Calculations on Ca2AlNbO6 in Fm-3m with SevenNet-l3i5 (machine-learned potential) yield a shear modulus (Hill average) of 91.57 GPa, a Young's modulus (Hill average) of 234.1 GPa, an elastic constant C11 of 297.1 GPa, an elastic constant C12 of 115.4 GPa, an elastic constant C44 of 92.04 GPa and a Poisson's ratio (Hill average) of 0.278.
With PET-MAD-S 1.6 (machine-learned potential), we obtain for Al3P2As in P3m1, trigonal a shear modulus (Hill average) of 44.82 GPa, a Young's modulus (Hill average) of 112.2 GPa, an elastic constant C11 of 143.3 GPa, an elastic constant C12 of 45.65 GPa, an elastic constant C13 of 36.25 GPa and an elastic constant C33 of 154.1 GPa.
Calculations on Zr3Sn in P63/mmc with MACE-MPA-0 (machine-learned potential) (remark: doubtful: the cell is unstable against strain in DFT) yield a shear modulus (Hill average) of 18.67 GPa, a Young's modulus (Hill average) of 53.10 GPa, an elastic constant C11 of 132.4 GPa, an elastic constant C12 of 127.0 GPa, an elastic constant C13 of 73.12 GPa and an elastic constant C33 of 215.0 GPa.
With r2SCAN, we obtain for TlInF6 in R-3, rhombohedral a shear modulus (Hill average) of 17.39 GPa, a Young's modulus (Hill average) of 41.41 GPa, an elastic constant C11 of 36.51 GPa, an elastic constant C12 of 1.62 GPa and an elastic constant C13 of 24.42 GPa.
With MACE-MPA-0 (machine-learned potential), we obtain for Fe4Ni5 in I4/mmm, tetragonal (remark: doubtful: the cell is unstable against strain in DFT) a shear modulus (Hill average) of 77.75 GPa, a Young's modulus (Hill average) of 204.0 GPa, an elastic constant C11 of 302.1 GPa, an elastic constant C12 of 85.13 GPa, an elastic constant C13 of 154.7 GPa and an elastic constant C33 of 235.4 GPa.
With PET-OMAD-S (machine-learned potential), we obtain for Ag5Mg3 in C2/m, monoclinic a shear modulus (Hill average) of 28.64 GPa, a Young's modulus (Hill average) of 76.50 GPa, a Poisson's ratio (Hill average) of 0.336, a longitudinal speed of sound in a polycrystal of 3.969 km/s, a transverse speed of sound in a polycrystal of 1.975 km/s and an elastic Debye temperature of 255.1 K.
Calculations on CSe2 in C2/c with r2SCAN+D3(BJ) yield a shear modulus (Hill average) of 3.49 GPa and a Young's modulus (Hill average) of 8.91 GPa.
Calculations on Ag2CuAl in P4/mmm, tetragonal (on the lattice of Ni2CuAl) with EAM (force field) (remark: doubtful: it relaxed to a cell whose proportions differ from the given one's by over 8%) yield a shear modulus (Hill average) of 52.76 GPa, a Young's modulus (Hill average) of 147.1 GPa, an elastic constant C11 of 264.4 GPa, an elastic constant C12 of 237.1 GPa, an elastic constant C13 of 206.8 GPa and an elastic constant C33 of 262.9 GPa.
With PET-OMAD-S (machine-learned potential), we obtain for TaMo in C2/m a shear modulus (Hill average) of 75.91 GPa, a Young's modulus (Hill average) of 204.3 GPa, a Poisson's ratio (Hill average) of 0.346, a longitudinal speed of sound in a polycrystal of 4.790 km/s, a transverse speed of sound in a polycrystal of 2.325 km/s and an elastic Debye temperature of 306.3 K.
With SevenNet-l3i5 (machine-learned potential), we obtain for Mn2CrSi in I4/mmm (remark: doubtful: it relaxed to a cell whose proportions differ from the given one's by over 8%) a shear modulus (Hill average) of 74.59 GPa, a Young's modulus (Hill average) of 204.0 GPa, an elastic constant C11 of 371.3 GPa, an elastic constant C12 of 218.4 GPa, an elastic constant C13 of 213.8 GPa and an elastic constant C33 of 298.4 GPa.
With PET-MAD-S 1.6 (machine-learned potential), we obtain for HfZrGa2 in C2 a shear modulus (Hill average) of 71.61 GPa, a Young's modulus (Hill average) of 177.8 GPa, a highest zone-centre vibration of the computed cell of 244.8 cm⁻¹, an energy relative to the I-4m2 order of 2.217 meV/atom, a Poisson's ratio (Hill average) of 0.241 and a longitudinal speed of sound in a polycrystal of 4.825 km/s.
Calculations on Ti5W2 in I4/mmm, tetragonal with PET-OMat-S (machine-learned potential) yield a shear modulus (Hill average) of 36.44 GPa, a Young's modulus (Hill average) of 99.33 GPa, an elastic constant C11 of 200.7 GPa, an elastic constant C12 of 110.8 GPa, an elastic constant C13 of 106.3 GPa and an elastic constant C33 of 113.6 GPa.
With r2SCAN, we obtain for MnCu3Te4 in P-43m, cubic (remark: doubtful) a shear modulus (Hill average) of 14.91 GPa, a Young's modulus (Hill average) of 38.61 GPa, an orbital moment of the most magnetic element of 0.048 μB, a Poisson's ratio (Hill average) of 0.295, a longitudinal speed of sound in a polycrystal of 2.847 km/s and a transverse speed of sound in a polycrystal of 1.536 km/s.
With r2SCAN+D3(BJ), we obtain for SiS2 in P42/nmc, tetragonal (on the lattice of GeS2) (remark: doubtful: a control may not isolate what it is meant to, or may not be quite as described) a shear modulus (Hill average) of 21.62 GPa, a Young's modulus (Hill average) of 50.85 GPa, an elastic constant C11 of 152.7 GPa, an elastic constant C12 of -14.05 GPa, an elastic constant C13 of 5.28 GPa and an elastic constant C44 of 11.37 GPa.
With MACE-MPA-0 (machine-learned potential), we obtain for Co4Pd4Ni in I4/mmm, tetragonal a shear modulus (Hill average) of 78.40 GPa, a Young's modulus (Hill average) of 204.5 GPa, an elastic constant C11 of 281.4 GPa, an elastic constant C12 of 89.61 GPa, an elastic constant C13 of 144.8 GPa and an elastic constant C33 of 248.9 GPa.
With PET-OMat-S (machine-learned potential), we obtain for TiTcPdAl in F-43m a shear modulus (Hill average) of 89.14 GPa, a Young's modulus (Hill average) of 229.6 GPa, an elastic constant C11 of 296.0 GPa, an elastic constant C12 of 122.6 GPa, an elastic constant C44 of 90.79 GPa and a Poisson's ratio (Hill average) of 0.288.